When the aqueous cleavage of the Si-O bond of SiF3-OSi(OH)F2 (a cluster model of SiO2) by water (helped by H3PO4) (3 further explicit waters, etchant at 1 mol/L, associative path) is calculated with PBE0-D3(BJ)/SMD//B3LYP-D4 (remark: this method missed its lab check; the change with temperature is unreliable; a lower path may exist), the per-bond log10 TST rate (rate in s⁻¹) for 1 M etchant at T = 80 °C is 5.3 and the per-bond log10 TST rate (rate in s⁻¹) for 1 M etchant at T = 160 °C is 4.8.

When an O atom (bonded to 1 In and 3 Zn; 3.41 Å from the defect) at interstitial H (charge -1; as H on metal; nearest metals Zn at 1.7 Å, In at 1.9 Å, In at 2.7 Å, In at 3.1 Å and In at 3.2 Å) in amorphous ternary oxide containing indium and zinc in a mole ratio of 2 to 1 is calculated with DFT-r2SCAN (remark: such values missed their lab check; a learned potential made the glass; usually not the lowest form at this charge), the ¹⁷O quadrupolar coupling constant C_Q is 1.93 MHz and the quadrupolar asymmetry parameter ηQ is 0.85.

We ran DFT-HSE06 on an O vacancy near the interface of amorphous La2O3 on amorphous HfO2 (4.5 Å into the amorphous La2O3 from interface 2, at a site bonded to 4 La) (remark: one site in one model; shallow levels aren't counted; a lower structure may be missing) and found that its equilibrium trap charge state with EF at Ev of a-La2O3 is 2 e and its stable charge state at the CBM of amorphous La2O3 is 0.00 e.

When N_Al in wurtzite aluminium nitride (P6_3mc, hexagonal) (charge +3, Cs symmetry, local vibrational mode: the 2nd highest of 2) is calculated with HSE06 at r²SCAN's lattice, the harmonic vibrational frequency is 1053 cm^-1.

We ran LAK on r²SCAN geometries on an O atom (bonded to 4 In; 3.58 Å from the defect) at interstitial H (charge +1; as a hydroxyl; nearest metals Zn at 2.4 Å, In at 2.5 Å, Zn at 2.5 Å, Ga at 2.6 Å and Zn at 2.7 Å) in a-InGaZnO (In:Ga:Zn = 3:2:1) (remark: such values missed their lab check; a learned potential made the glass; the sign means little, as η is near 1) and found that its ¹⁷O quadrupolar coupling constant C_Q is 2.35 MHz.

We ran HSE06+D3(BJ) on an O vacancy near the interface of amorphous HfO2 on single-layer WS2 (at a depth of 3.0 Å in amorphous HfO2 from interface 2, 4-fold coordinated by Hf) (remark: one site in one model) and found that its total spin magnetic moment (q = 0) is 0.00 μ_B and its d_min(Hf–Hf) across the vacancy, q = 0 is 3.22 Å.

We ran DFT-r2SCAN on carbon substituted for silicon near the interface of SiO2 with the (1-100) face of 4H-SiC (4H-SiC region, 5.6 Å from interface no. 2, 4 C in the site's first coordination shell) (remark: one site in one model; the same calculation in HSE06 missed its lab check) and found that its effective correlation energy U_eff at charge state 0 is 3.90 eV.

We ran DFT-r2SCAN on interstitial O near the interface of amorphous Al2O3 on amorphous In3GaZn2O8 (6.2 Å into the amorphous In3GaZn2O8 from interface 2, bonded to 1 In + 2 O at charge +2, bonded to 2 In + 1 Zn at charge -2) (remark: one site in one model; the defect moves or rebonds away from this site; not converged with the cell's size; its depth differs with its charge; the same calculation in HSE06 missed its lab check) and found that its effective correlation energy U_eff at charge state -1 is -0.14 eV.

We ran LAK on r²SCAN geometries on an O atom (bonded to 1 In and 3 Zn; 4.00 Å from the defect) at interstitial H (charge +1; as a hydroxyl; nearest metals Zn at 2.3 Å, Zn at 2.4 Å, Zn at 2.5 Å, In at 2.6 Å and Zn at 2.7 Å) in amorphous ternary oxide containing indium and zinc in a mole ratio of 1 to 2 (remark: such values missed their lab check; a learned potential made the glass; includes a lasting rearrangement of the glass) and found that its ¹⁷O quadrupolar coupling constant C_Q is 0.65 MHz.

We ran DD-RSH-CAM on Be_Zr in t-zirconium(IV) oxide and found that its ZPL position for electron capture by a center of charge +3 is 4.44 eV, its Franck-Condon shift dFC for capture of an electron by a center of charge +3 is 1.78 eV, its mean phonon energy Eph for capture of an electron by the +3 charge state is 86 meV, its lower limit of the Huang-Rhys parameter for electron capture at q = +3 is 20.6, its classical nonradiative multiphonon (NMP) barrier for electron capture in charge state +3 is 0.99 eV and its peak emission energy Eem for electron capture at charge +3 (if radiative) is 2.65 eV.

We ran r²SCAN+rVV10 on the reaction H* + H* → H2(g) (recombinative desorption) at neighbouring atoms of two dimers in one row (Si-H and Si-H) on H-covered Si0.25Ge0.75(001)-2×1, strained to the lattice of Si (−3.0%) (2.36 nm² cell) (remark: its k-points omit Γ, so the gap may be too wide; one random arrangement of the alloy) and found that its E_LUMO of the reacted slab vs. vacuum (any gas-phase product removed) is -3.87 eV.

When a Zn atom (bonded to 3 O and 1 H; to 4 O without the defect; 1.69 Å from the defect) at an O vacancy holding one H (charge -1; as H on metal; the missing O was bonded to 2 In and 2 Zn; nearest metals In at 2.0 Å, Zn at 2.0 Å, In at 2.1 Å, Zn at 2.3 Å and Ga at 3.4 Å) in a-InGaZnO (In:Ga:Zn = 2:1:2) is calculated with LAK on r²SCAN geometries (remark: such values missed their lab check; a learned potential made the glass; it may ionize in a larger cell; metals trap two of the electrons, and in HSE06 such forms are almost never as stable as charge +1), the C_Q(⁶⁷Zn) is 32.4 MHz.